With r2SCAN+rVV10, we obtain for the reaction Ge-Se + HF → Ge-F + H-Se of one molecule with one Ge-Se bond in a-GeSe₂ (Ge–Se site (2.4 Å, chosen for a low product energy), transition state: attacked Ge bonded to 4 Se, leaving Se to 2 Ge, angle 79° relative to the bond) (remark: a learned potential made the glass; the highest of 2 saddles) a net Bader charge of the germanium atom under attack of 1.19 e, a net Bader charge on the departing Se of -0.36 e, a Bader charge of the molecule-derived F of -0.75 e and a Bader charge on the transferred H atom of 0.29 e.